Simulation summary

formula; space group; case; theory; remark; result
wurtzite GaN; P63mc; Be on Ga's site next to P on N's site, charge +1; r2SCAN meta-GGA; such values missed their lab check, which had only other elements; "defect-induced change in the 2p binding energy of one gallium atom 2.8 Å from the center of the defect (initial-state model, relative to the perfect crystal) 0.83 eV; initial-state Ga 2p core-level shift (CLS) in binding energy vs. pristine bulk, mean over 2 atoms 3.0 Å from the defect centre 0.42 eV; initial-state Ga 2p core-level shift (CLS) in binding energy vs. pristine bulk, mean over 2 atoms 3.1 Å from the defect centre 0.54 eV; defect-induced change in the 2p binding energy of one gallium atom 3.3 Å from the center of the defect (initial-state model, relative to the perfect crystal) 0.22 eV; defect-induced change in the 2p binding energy of one gallium atom 3.5 Å from the center of the defect (initial-state model, relative to the perfect crystal) 0.31 eV; defect-induced change in the 2p binding energy of one gallium atom 3.6 Å from the center of the defect (initial-state model, relative to the perfect crystal) 0.17 eV"
ZB gallium(III) arsenide; -; tin–zinc complex (Sn(Ga)–Zn(Ga)), charge state 0; r2SCAN meta-GGA; "such values missed their lab check, which had only other elements; one k-point can split like atoms by about 0.3 eV"; "initial-state Ga 2p core-level shift (CLS) in binding energy vs. pristine bulk, mean over 2 atoms 4.5 Å from the defect centre -0.09 eV; initial-state Ga 2p core-level shift (CLS) in binding energy vs. pristine bulk, mean over 4 atoms 5.3 Å from the defect centre -0.12 eV; defect-induced change in the 2p binding energy of one gallium atom 6.0 Å from the center of the defect (initial-state model, relative to the perfect crystal) -0.14 eV"
beta-gallium(III) oxide; C2/m, #12; indium–hydrogen complex (In(Ga)–H(i)), charge state +1, at the Ga site coordinated by 6 O at 1.94–2.07 Å; r2SCAN meta-GGA; such values missed their lab check, which had only other elements; "defect-induced change in the 2p binding energy of one gallium atom 2.4 Å from the center of the defect (initial-state model, relative to the perfect crystal) 0.63 eV; defect-induced change in the 2p binding energy of one gallium atom 2.6 Å from the center of the defect (initial-state model, relative to the perfect crystal) 0.80 eV; defect-induced change in the 2p binding energy of one gallium atom 3.3 Å from the center of the defect (initial-state model, relative to the perfect crystal) 0.42 eV; defect-induced change in the 2p binding energy of one gallium atom 3.7 Å from the center of the defect (initial-state model, relative to the perfect crystal) 0.40 eV"